crystal & symmetry & theory & result & expt. \\
\hline
Mg16HfSn7Ge8P32 & I-4, tetragonal & r2SCANh & calculated band-gap energy 2.09 eV & - \\
KZrS2 & R-3m, rhombohedral & r2SCAN & net magnetic moment μ 0.00 Bohr magnetons per atom & - \\
stannite Cu2ZnSiTe4 & - & HSEsol & calculated direct gap Eg^dir 1.18 eV; calculated fundamental gap including spin–orbit effects 0.85 eV; ρ_calc 5.85 g cm⁻³; energy relative to the most stable decomposition products -8 meV atom⁻¹ & band gap = 1.47 eV (tetragonal), band gap = 1.47 eV (stannite, 300 K, direct), density = 5.77 g/cm³ (stannite, 300 K, X-ray) \\
Sr16HfGe15O48 & Fm-3m, cubic & r2SCANh & net magnetic moment μ 0.00 Bohr magnetons per atom & - \\
K2Nb3Cl9 & C2/m, monoclinic & HSE06 with spin-orbit coupling & minimum direct gap minus fundamental gap from HSE06 with spin-orbit coupling 0.03 eV; HSE06 energy gap without minus with spin-orbit interaction 0.01 eV & - \\
α-SnF2 & - & r2SCAN+rVV10 & ρ_calc 5.20 g cm⁻³; energy relative to the most stable decomposition products 6 meV atom⁻¹; cohesive energy of the solid 4.15 eV/atom & density = 4.85 g/cm³ (293 K), cohesive energy = 3.81 eV per atom (heats of formation) \\
CaRhZn2 & Pnma & r2SCAN & ρ_calc 6.05 g cm⁻³; energy relative to the most stable decomposition products 25 meV atom⁻¹; cohesive energy of the solid 3.08 eV/atom; density of states at the Fermi level 0.42 per eV per atom & - \\
ordered Hf0.25Zr0.75(11-21) & P63/mmc, hexagonal & r2SCAN & vacuum work function 3.57 eV & - \\